Simulation summary

We ran PBEsol+D3(BJ) on a neutral Sb-on-Zn antisite (SbZn) in Au2Ca3Sb4Zn2 in P-3m1 (44-atom supercell, referenced to the pure elements) (remark: doubtful: it includes the strain energy of another functional's geometry) and found that its formation energy is 0.81 eV. We ran MS-PBEl on the neutral Pd vacancy (VPd) in In5PdZr in P4/mmm (28-atom supercell, referenced to the pure elements) (remark: doubtful: it includes the strain energy of another functional's geometry) and found that its formation energy is 1.54 eV. We ran GGA-PBEsol on a neutral Ga-on-Al antisite (GaAl) (site 5 of 5) in Al5As4GaP2 in P3m1 (48-atom supercell, referenced to the pure elements) and found that its formation energy is 0.34 eV. When the neutral Se vacancy (VSe) in CdMg3S2Se2 in Cmm2 (32-atom supercell, referenced to the pure elements) is calculated with r²SCAN, the formation energy is 3.77 eV. We ran r²SCAN on the neutral Ni vacancy (VNi) (11-fold site) in GeNi5Si in P4/mmm (28-atom supercell, referenced to the pure elements) and found that its formation energy is 1.26 eV. We ran SevenNet-0 (machine-learned potential) on a neutral Ni-on-Pt antisite (NiPt) in CrNiPdPt in F222 (32-atom supercell, referenced to the pure elements) and found that its formation energy is 0.79 eV. When a neutral Sn-on-Te antisite (SnTe) (next to 6 Sn) in Ge2S3Sn4Te3 in Pm (24-atom supercell, referenced to the pure elements) is calculated with BLYP (remark: doubtful: it includes the strain energy of another functional's geometry), the formation energy is 1.96 eV. We ran DFT-LDA on the neutral Mo vacancy (VMo) in HfMoSi4 in P4/mmm (24-atom supercell, referenced to the pure elements) (remark: doubtful: it includes the strain energy of another functional's geometry) and found that its formation energy is 4.39 eV.